bixbyite In2O3 (Ia-3), Sc on In's site, in its lowest form at each charge by DFT-HSE06 (remark: the supercell may bias an open shell's anisotropy; not checked against measurements) → lowest eigenvalue of the elastic dipole tensor in charge state +1, with the Fermi level at the VBM (positive for lattice expansion) -2.6 eV, intermediate principal value of the elastic dipole tensor (positive = expansive) for charge state +1, Fermi level at the VBM -0.3 eV, largest principal value of the elastic dipole tensor in charge state +1 with the Fermi level at the VBM (positive for lattice expansion) 1.1 eV
MgO, (V_Mg–V_O) defect complex, ground-state configuration in each charge state by DFT-r2SCAN (remark: not checked against measurements) → algebraically smallest eigenvalue of Pij, the elastic dipole tensor, in the 0 charge state (positive if the crystal expands) 0.4 eV, middle principal value of the elastic dipole tensor Pij at q = 0 (positive = expands the crystal) 5.8 eV, P1 in the 0 charge state (elastic dipole principal values ordered P1 ≥ P2 ≥ P3, positive for dilatation of the crystal) 5.8 eV
ferroelectric orthorhombic HfO₂, (C_O–V_O) defect complex, ground-state configuration in each charge state by DFT-HSE06 (remark: not checked against measurements) → lowest eigenvalue of the elastic dipole tensor in charge state -2, with the Fermi level at the VBM (positive for lattice expansion) 4.4 eV, intermediate principal value of the elastic dipole tensor (positive = expansive) for charge state -2, Fermi level at the VBM 7.4 eV, largest principal value of the elastic dipole tensor in charge state -2 with the Fermi level at the VBM (positive for lattice expansion) 13.6 eV
Si, (Ge_Si–V_Si) defect complex, ground-state configuration in each charge state by DD-r2SCAN → lowest eigenvalue of the elastic dipole tensor in charge state +1, with the Fermi level at the VBM (positive for lattice expansion) -8.0 eV, intermediate principal value of the elastic dipole tensor (positive = expansive) for charge state +1, Fermi level at the VBM -6.3 eV, largest principal value of the elastic dipole tensor in charge state +1 with the Fermi level at the VBM (positive for lattice expansion) 2.6 eV
AlN, point defect N_Al, ground-state configuration in each charge state by DFT-r2SCAN (remark: not checked against measurements) → lowest eigenvalue of the elastic dipole tensor in charge state +1, with the Fermi level at the VBM (positive for lattice expansion) -15.6 eV, intermediate principal value of the elastic dipole tensor (positive = expansive) for charge state +1, Fermi level at the VBM -9.6 eV, largest principal value of the elastic dipole tensor in charge state +1 with the Fermi level at the VBM (positive for lattice expansion) 1.9 eV
4H-SiC, (P_C–P_Si) defect complex, ground-state configuration in each charge state by DFT-HSE06 (remark: not checked against measurements) → algebraically smallest eigenvalue of Pij, the elastic dipole tensor, in the 0 charge state (positive if the crystal expands) 13.3 eV, middle principal value of the elastic dipole tensor Pij at q = 0 (positive = expands the crystal) 14.4 eV, P1 in the 0 charge state (elastic dipole principal values ordered P1 ≥ P2 ≥ P3, positive for dilatation of the crystal) 19.8 eV
GaN, point defect Pd_Ga, ground-state configuration in each charge state by DFT-r2SCAN (remark: not checked against measurements) → lowest eigenvalue of the elastic dipole tensor in charge state +1, with the Fermi level at the VBM (positive for lattice expansion) 0.2 eV, intermediate principal value of the elastic dipole tensor (positive = expansive) for charge state +1, Fermi level at the VBM 9.4 eV, largest principal value of the elastic dipole tensor in charge state +1 with the Fermi level at the VBM (positive for lattice expansion) 9.4 eV
beta-Si₃N₄ (P6₃/m), point defect B_Si, ground-state configuration in each charge state by DD-r2SCAN (remark: the supercell may bias an open shell's anisotropy; not checked against measurements) → algebraically smallest eigenvalue of Pij, the elastic dipole tensor, in the 0 charge state (positive if the crystal expands) -15.6 eV, middle principal value of the elastic dipole tensor Pij at q = 0 (positive = expands the crystal) -8.6 eV, P1 in the 0 charge state (elastic dipole principal values ordered P1 ≥ P2 ≥ P3, positive for dilatation of the crystal) -6.9 eV